| crystal | symmetry | method | result |
|---|---|---|---|
| tetragonal Co2Pt3Ni2 | No. 107 | DFT-LDA | net spin moment 0.81 μB per atom |
| rhombohedral LuOH | No. 166 | GAM | ΔH_f -1.86 eV/atom |